Simulation summary

NiSi (Pnma, No. 62), osmium interstitial migration, short axis b, intermediate axis a, long axis c by DFT-r2SCAN (remark: not checked against measurements) => E_m along [010] 3.31 eV, upper-bound migration barrier for diffusion in the (001) plane 3.76 eV, upper-bound activation energy for migration in three dimensions 3.87 eV, formation energy of the highest transition state for Os migration, referenced to bulk Os 4.40 eV, ΔE (true interstitial − most stable form, on a host atom's site) 2.51 eV, migration barrier for purely interstitial diffusion, without occupying a host lattice site 1.73 eV
4H-SiC, complex formed by a fluorine-on-carbon substitution and an arsenic-on-silicon substitution, 4H polytype, charge 0, C1 symmetry, atom: the defect's F, with 2 Si as neighbours by DFT-r2SCAN => single-atom spring constant k_max along the stiffest direction with all other atoms clamped 28.4 eV/Å², second-largest eigenvalue of the single-atom Hessian (all other atoms frozen) 5.32 eV/Å², on-site force constant along the softest direction (all other atoms fixed) 3.35 eV/Å²
wurtzite AlN (P6_3mc, No. 186), complex formed by a missing nitrogen atom and a scandium-on-aluminum substitution, charge 0, spin 1/2, about Cs symmetry, nucleus: N with 4 Al at 1.89 to 1.92 Å, 3.58 Å from the atom with the most spin, mean of 2 alike by r²SCAN on HSE06 geometries => ¹⁴N NQCC 0.46 MHz, net spin within the atom's Voronoi cell 0.014 electrons
α-cristobalite SiO2(101) surface with 4.9 single silanol groups per nm², band of the O-H stretch of weakly hydrogen-bonded OH bonded to Si (the higher in wavenumber of 2 such; 2 modes per cell) at the reacting site before the step O-SiMe3* + ZrCl4 → O-ZrCl3* + SiMe3Cl (earlier: SiMe3(NMe2) binds at O-H and loses NMe2 as HNMe2), simulation cell of 1.6 nm² by r²SCAN+rVV10 => bond length averaged over the stretching bonds 0.965 Å, interatomic force constant along the bond axis, from the Cartesian Hessian 48.6 eV/Å², H-bond contact distance between H and O 2.42 Å
amorphous TiO2, reaction Ti-O + HCl → Ti-Cl + H-O of one molecule with one Ti-O bond, at one 2.08 Å bond picked for a low transition state and for a low product, with the attacked Ti bonded to 5 O, and the leaving O to 2 Ti at an angle of 143° to the bond by r²SCAN+rVV10 (remark: this method missed its lab check on reaction energies; a learned potential made the glass; other bonds change too; the search is unsure in glasses with a metal; the molecule falls apart with no barrier; the attacked bond doesn't fully break) => reaction energy relative to the gas-phase molecule and the pristine glass (negative = exothermic) -0.59 eV
bixbyite In2O3 (Ia-3), Mo on In's site next to Si on In's site, charge +2, C1 symmetry, local vibrational mode: the 2nd highest of 4 found about its light atoms by HSE06 at r²SCAN's lattice (remark: its lab check passed, but had no case like this) => ν_harm 767 cm⁻¹
reaction Al(C2H5)2(Cp)* → Al(C2H5)(Cp)* + C2H5* on Al-terminated Ni2Al3(10-11) by RPBE//rev-vdW-DF2 (remark: this method puts whole depositions too far uphill; an adsorbate's ring lies on the surface, and has nearly left its metal) => ΔE of reaction with adsorbates at infinite separation -0.63 eV
Al2O3(0001) (α phase, hydroxylated, terminal OH: 5.1 nm⁻², bridging OH: 5.1 nm⁻²), C atom (bonded to 3 H and C) of intact adsorbed EtOH, θ = 0.73 nm⁻² by PBEsol ΔSCF on r²SCAN+rVV10 geometries (remark: a bond of the surface opens) => E_B(C 1s) (adsorbate-free surface E_vac = 0, calibrated to one experimental line) 291.23 eV